DFT results

Crystal & Space group & Theory & Result \\
\hline
K$_{2}$WF$_{6}$ & P4$_{2}$/mnm, #136 & r2SCAN+U & m$_{n}$* parallel to the (001) plane 42 m_0 \\
Ca$_{11}$AlP$_{9}$ & Iba2, #45 & r²SCAN & electric field gradient V$_{zz}$ at Al -0.88 ×10²¹ V/m²; Al quadrupolar asymmetry parameter η$_{Q}$ 0.65; Al quadrupolar coupling constant C$_{Q}$ (absolute value) 3.12 MHz; Al NQR frequency ν$_{NQR}$ (highest line) 0.875 MHz \\
Y$_{2}$RuSnSi & C2/m, #12 & r²SCAN & absorption cross section per particle volume (C$_{abs}$/V) for a small sphere immersed in water, 400 to 700 nm 14 μm²/μm³; absorption cross section per particle volume (C$_{abs}$/V) for a small sphere immersed in water, 700 to 1350 nm 6.2 μm²/μm³ \\
Ba$_{2}$Zn(BO$_{3}$)$_{2}$ & C2/m, #12 & r²SCAN & minimum B–O interatomic distance 1.38 Å; minimum Zn–O interatomic distance 2.08 Å; minimum Ba–O interatomic distance 2.74 Å \\
La2CoSi2 & C2/m & r²SCAN & mean Bader basin volume V$_{Bader}$ of La 23.2 Å^3; mean Bader basin volume V$_{Bader}$ of Co 18.5 Å^3; mean Bader basin volume V$_{Bader}$ of Si 24.4 Å^3 \\
MgPtZn$_{4}$ & F$\bar{4}$3m, #216 & r²SCAN & Fermi-level DOS projected onto Pt 5d orbitals (per eV per Pt atom) 0.11; Fermi-level DOS projected onto Zn 3d orbitals (per eV per Zn atom) 0.002 \\
La4RuSn8 & Pmm2 & r²SCAN & calculated band gap with SOC 0.00 eV \\
BeInF$_{3}$ & Pnma, #62 & r²SCAN & effective mass of electrons along the crystallographic a axis 0.41 m_0; m$_{e}$*[001] 0.43 m_0; b-axis electron effective mass 1.4 m_0 \\